{"compound": "Bi2Ge2Te5", "space_group": "R3m", "method": "r2SCAN+rVV10", "root-mean-square displacement of bismuth along the c axis at 298 K [Å]": 0.135, "square root of the mean-square displacement (MSD) of Bi along an axis normal to c at 298 K [Å]": 0.106, "root-mean-square displacement of germanium along the c axis at 298 K [Å]": 0.125, "square root of the mean-square displacement (MSD) of Ge along an axis normal to c at 298 K [Å]": 0.122, "root-mean-square displacement of tellurium along the c axis at 298 K [Å]": 0.122, "square root of the mean-square displacement (MSD) of Te along an axis normal to c at 298 K [Å]": 0.105}
{"compound": "HfTiO4 (hafnium titanate)", "space_group": "P21212", "method": "r²SCAN", "rms displacement of O along the a axis at 298 K [Å]": 0.073, "RMS atomic displacement (O, b axis, 298 K) [Å]": 0.071, "root-mean-square displacement of oxygen along the c axis at 298 K [Å]": 0.073}
{"compound": "BaSe2O5", "space_group": "P21/c", "method": "r²SCAN", "rms displacement of O along the a axis at 298 K [Å]": 0.128, "RMS atomic displacement (O, b axis, 298 K) [Å]": 0.137, "root-mean-square displacement of oxygen along the c axis at 298 K [Å]": 0.130}
{"compound": "YbGa4", "space_group": "C2/m", "method": "r²SCAN", "rms displacement of Yb along the a axis at 298 K [Å]": 0.127, "RMS atomic displacement (Yb, b axis, 298 K) [Å]": 0.128, "root-mean-square displacement of ytterbium along the c axis at 298 K [Å]": 0.131, "rms displacement of Ga along the a axis at 298 K [Å]": 0.125, "RMS atomic displacement (Ga, b axis, 298 K) [Å]": 0.122, "root-mean-square displacement of gallium along the c axis at 298 K [Å]": 0.108}
{"compound": "BiBO3", "space_group": "P21/c", "method": "r²SCAN", "rms displacement of O along the a axis at 298 K [Å]": 0.109, "RMS atomic displacement (O, b axis, 298 K) [Å]": 0.102, "root-mean-square displacement of oxygen along the c axis at 298 K [Å]": 0.117}
{"compound": "Ca4RhO6", "space_group": "R-3c", "method": "r²SCAN", "root-mean-square displacement of calcium along the c axis at 298 K [Å]": 0.075, "square root of the mean-square displacement (MSD) of Ca along an axis normal to c at 298 K [Å]": 0.083, "root-mean-square displacement of rhodium along the c axis at 298 K [Å]": 0.053, "square root of the mean-square displacement (MSD) of Rh along an axis normal to c at 298 K [Å]": 0.060, "root-mean-square displacement of oxygen along the c axis at 298 K [Å]": 0.076, "square root of the mean-square displacement (MSD) of O along an axis normal to c at 298 K [Å]": 0.089}
{"compound": "PrRhO3", "space_group": "Pnma", "method": "r²SCAN", "rms displacement of O along the a axis at 298 K [Å]": 0.079, "RMS atomic displacement (O, b axis, 298 K) [Å]": 0.080, "root-mean-square displacement of oxygen along the c axis at 298 K [Å]": 0.078}
{"compound": "PbZrO4", "space_group": "I41md", "method": "r²SCAN", "root-mean-square displacement of lead along the c axis at 298 K [Å]": 0.057, "square root of the mean-square displacement (MSD) of Pb along an axis normal to c at 298 K [Å]": 0.071, "root-mean-square displacement of zirconium along the c axis at 298 K [Å]": 0.060, "square root of the mean-square displacement (MSD) of Zr along an axis normal to c at 298 K [Å]": 0.077, "root-mean-square displacement of oxygen along the c axis at 298 K [Å]": 0.075, "square root of the mean-square displacement (MSD) of O along an axis normal to c at 298 K [Å]": 0.092}